{"compound": "strontium zirconium selenide", "space_group": "#62", "method": "r²SCAN+rVV10", "formation energy from the elements [eV per atom]": -1.90}
{"compound": "Ni2LiO4", "space_group": "#74", "method": "r²SCAN+U", "formation energy from the elements [eV per atom]": -1.11}
{"compound": "AlGaP2", "space_group": "#186", "method": "r²SCANh", "formation energy from the elements [eV per atom]": -0.65}
{"compound": "Fe5Co4Ge3O16", "space_group": "#5", "method": "HSE06", "formation energy from the elements [eV per atom]": -1.65}